ZnWF6 (space group R-3) was studied in r2SCAN+U, where its electron occupation of the 3d subshell per zinc atom equals 10, its band center ε_3d − E_VBM of occupied Zn states equals -5.06 eV, its electron occupation of the 5d subshell per tungsten atom equals 3.3, its band center ε_5d − E_VBM of occupied W states equals -3.92 eV, its electron occupation of the 2p subshell per fluorine atom equals 5.6 and its band center ε_2p − E_VBM of occupied F states equals -5.18 eV.

Within DFT (r2SCAN), Mg8PdZn2 (space group C2/m) is found to have an electron occupation of the 4d subshell per palladium atom of 9.7, a centre of gravity of the occupied Pd 4d states with respect to the Fermi energy of -3.34 eV, an electron occupation of the 3d subshell per zinc atom of 10 and a centre of gravity of the occupied Zn 3d states with respect to the Fermi energy of -7.55 eV.

Within r2SCAN+rVV10, Rb2AgHgCl6 (space group P21/c) is found to have a mean Bader basin volume V_Bader of Rb of 28.8 Å³, a mean Bader basin volume V_Bader of Ag of 16.6 Å³, a mean Bader basin volume V_Bader of Hg of 19.9 Å³ and a mean Bader basin volume V_Bader of Cl of 31.0 Å³.

Y5Se (space group Cm) was studied in DFT (r2SCAN), where its mean Bader basin volume V_Bader of Y equals 30.1 Å³ and its mean Bader basin volume V_Bader of Se equals 30.9 Å³.

Within DFT (r2SCAN), CaZrIr2Al (space group I-4m2) is found to have a reflectivity (450 nm) of 50 %, a reflectivity (550 nm) of 44 %, a reflectivity (633 nm) of 49 % and a reflectivity (650 nm) of 48 %.

Ba3GaGe3 (space group Imm2) was studied in DFT (r2SCAN), where its shear modulus G equals 24.3 GPa, its Young's modulus equals 59.8 GPa, its Poisson ratio (ν) equals 0.23, its D_calc equals 5.39 g/cm³, its hydrostatic bulk modulus equals 36.7 GPa and its elastic anisotropy (universal index) equals 0.58.

V6Cr2Al (space group C2/m) was studied in DFT (r2SCAN), where its atomic volume equals 13.3 Å³/atom.

Within DFT (r2SCAN), SbO(SO4) (space group P-1) is found to have a single-crystal elastic constant C45 of 24.0 GPa, a single-crystal elastic constant C46 of -12.1 GPa and a single-crystal elastic constant C56 of -2.8 GPa.